Computed values

According to r2SCAN meta-GGA, NaLuMg(CN2)F4 in Pnma, orthorhombic has an average volume per atom of 14 A^3/atom.